[hybrid DFT (HSE06)] La2NiZn3 (Pmm2): density of states N(E) averaged over approximately E_F ± 0.4 eV = 0.651 states/eV per atom
[r2SCAN+rVV10] TiCu2 (P6/mmm): density of states N(E) averaged over approximately E_F ± 0.4 eV = 0.647 states/eV per atom
[DFT (LDA)] Ge5Si2C (Pm), neutral Ge-on-C antisite, 32-atom cell: density of states N(E) averaged over approximately E_F ± 0.4 eV = 0.069 states/eV per atom
[r2SCAN+SOC] As3In6P2Sb (#156), neutral Sb-on-In antisite defect (site 3 of 6), 36-site supercell: density of states N(E) averaged over approximately E_F ± 0.4 eV = 0.411 states/eV per atom